| Crystal | Symmetry | Case | Functional | Remark | Shortest Pd–Se separation, defect charge +1 [Å] | Pd displacement from the ideal lattice site, charge state +1 [Å] |
|---|---|---|---|---|---|---|
| 2H-WSe2 | P6_3/mmc | point defect Pd_W | r²SCAN+rVV10 | this charge state isn't settled | 2.43 | 0.53 |